With HSE06, we obtain for O interstitial defect in a low-density amorphous InGaZnO₄ network (5.53 g cm⁻³) (site that forms a peroxide in charge state 0, with O–In bond lengths of 2.29 and 2.29 Å for one O and 2.12, 2.22 and 2.31 Å for the other) (remark: a learned potential made the glass; not checked against measurements, and a related check on crystals missed; a single hole may be bound too weakly; one site in one model) an effective electron–electron correlation energy U of -0.40 eV.
Calculations on gaseous TiCl3(NCO) (name: trichloro(isocyanato)titanium) with ωB97M-V without VV10//ωB97X-D3(BJ) yield a permanent dipole moment (PDM) of 0.13 D.
With PBEsol (partly with r2SCAN force constants) + T-matrix and Boltzmann transport, we obtain for substitutional Zr (ZrGe) in alpha-germanium (charge q = 0, with off-site relaxation of Zr, n_def = 1×10²⁰ cm⁻³) (remark: the same calculation in r2SCAN missed its lab check; from a small supercell, whose images affect the defect strongly; the host's gap nearly or wholly closes in this functional) a reduction in lattice thermal conductivity at 300 K of 51 % and a thermal resistivity increment ΔW (300 K) of 21 m K/kW.
With r2SCAN, we obtain for shear displacement of 1/3[21̄1̄0] across the (011̄1) slip plane in hexagonal ZrB₂ (zirconium diboride) (space group P6/mmm) (slip between atomic layers separated by 1.45 Å) (remark: not checked against measurements) an unstable stacking fault energy γ_usf with in-plane relaxation also allowed of 2960 mJ/m² and a normalised shear displacement at the peak of the γ-line, relaxed laterally and along the normal of 0.33.